Formula	Symmetry	System	Method	E_bind (single Ni interstitial) [eV]	Relaxation volume of one Ni interstitial [Å³]	Total magnetic moment of the cell with one extra Ni atom relative to the pristine cell [Bohr magnetons]
In7AlP8	No. 216	interstitial Ni atom (Ni_i)	r2SCAN+rVV10	-1.20	3.5	0.00
ScTi2N	No. 65	interstitial Ni atom (Ni_i)	DFT (r2SCAN)	-1.08	13.9	2.01